DFT results

At the r2SCANh level, Ga4Al6BiSb7As2 in P1 shows a static dielectric constant of 12.7.
According to r2SCAN+rVV10, monoclinic Tl2GeTe3 in P21/c, monoclinic (temperature: 300) has a lattice thermal conductivity along c at 300 K by the Boltzmann equation in r2SCAN of 0.28 W/(m K). As measured, Tl2GeTe3 (Tl2SnTe3 type, Pnma) has a thermal conductivity of 0.29 W/(m K) (298 K, lattice part).